Calculated properties

ZrNiBC (P4/nmm, no. 129) by r²SCAN → interband part of Im ε(ω) at a photon energy of 0.5 eV 27, interband part of Im ε(ω) at a photon energy of 0.75 eV 16, interband part of Im ε(ω) at a photon energy of 1 eV 22, interband part of Im ε(ω) at a photon energy of 1.25 eV 30, interband part of Im ε(ω) at a photon energy of 1.5 eV 24, interband part of Im ε(ω) at a photon energy of 2 eV 15
Sc<sub>4</sub>Ni<sub>2</sub>IrZn (R-3m, no. 166) by r²SCAN → volume 16.6 Å³/atom
Ta<sub>2</sub>NbFe<sub>8</sub>Ga (P3m1, no. 156) by r²SCAN → volume magnetization μ<sub>0M</sub> 1.17 T, electron spin polarisation at ε<sub>F</sub> 19 %
Na3ScPu2Se6 (C2/m) by r2SCAN+rVV10 → enthalpy of formation -1.78 eV/atom
K<sub>2</sub>SrTa<sub>2</sub>O<sub>7</sub> (I4/mmm, no. 139) by r2SCAN shifted to the HSE06 gap → real part of the refractive index at 589 nm with the electric field perpendicular to c 1.96, refractive index n<sub>c</sub> at 589 nm 2.01
Ca<sub>4</sub>PtN (C2/c, no. 15) by r²SCAN → bandwidth of hyperbolic dispersion 0.00 eV, average interband ε₂ between 800 and 2500 nm 20
Ti<sub>2</sub>Pt<sub>2</sub>Cu<sub>2</sub>InAl (P-4m2, no. 115) by r²SCAN → resistivity–mean free path product along the worst axis 31.5 ×10⁻¹⁶ Ω m²
CsYbCoS3 (Cmcm) by r2SCAN+rVV10 → magnetization M 0.00 μB per atom
BaSnSb (P-6m2) by r2SCAN+rVV10 → average Bader charge of Ba 1.29 e, average Bader charge of Sn -0.41 e, average Bader charge of Sb -0.88 e
Tutton salt Rb<sub>2</sub>Mg(SeO<sub>4</sub>)<sub>2</sub>·6H<sub>2</sub>O by r²SCAN → B<sub>0</sub> 25 GPa
Ca<sub>5</sub>Au<sub>4</sub>Zn (P4/mmm, no. 123) by r²SCAN → PDOS(E<sub>F</sub>) of calcium 3d orbitals per eV per atom of Ca 0.69, PDOS(E<sub>F</sub>) of gold 5d orbitals per eV per atom of Au 0.051, PDOS(E<sub>F</sub>) of zinc 3d orbitals per eV per atom of Zn 0.007
MgMoF5 (C2/c) by r2SCAN+U → volume 13.5 Å³/atom
Na<sub>2</sub>ZnMnO<sub>4</sub> (P2/m, no. 10) by r2SCAN+U shifted to the HSE06 gap → RI at 589 nm (34° from the c axis) 2.00, refractive index along the b axis at 589 nm 2.23, 589 nm refractive index along an indicatrix axis inclined at 15° to a 2.29
BaBr<sub>2</sub>·H<sub>2</sub>O (Pnma, no. 62) by r²SCAN → single-crystal elastic constant C44 7.5 GPa, single-crystal elastic constant C55 9.1 GPa, single-crystal elastic constant C66 11.3 GPa
Am<sub>2</sub>SnS<sub>5</sub> (Pbam, no. 55) by HSE06 → computed minimum direct band gap 0.43 eV
In<sub>2</sub>TeSe (P-6m2, no. 187) by r2SCAN+rVV10 shifted to the HSE06 gap → long-wavelength refractive index 2.95, ε<sub>∞</sub> 8.73, n(589 nm) 3.18, birefringence in the long-wavelength limit 0.255, optical anisotropy Δn (589 nm) 0.018, photon energy at which the direct absorption coefficient reaches 1 μm⁻¹ 0.76 eV